DFT results

AgAuS2 (C2/m); vdW-DF3-opt1; D(E) averaged from about 0.2 eV below to about 0.2 eV above EF 0.140 states/eV per atom
orthorhombic InGaAl2P4 (Amm2); PET-OMAD-S (machine-learned potential); ΔHf -0.4 eV atom⁻¹
tetragonal HgZn4S5 (I-4); DFT (r2SCAN); minimum optical phonon frequency ω_min at the Γ point (imaginary modes negative) 55.35 cm⁻¹; ⟨ε∞⟩ 5.964; orientationally averaged refractive index in the long-wavelength limit 2.442
monoclinic NbGa (P21/m); r2SCAN+SOC; D(E) averaged from about 0.4 eV below to about 0.4 eV above EF 0.288 states/eV per atom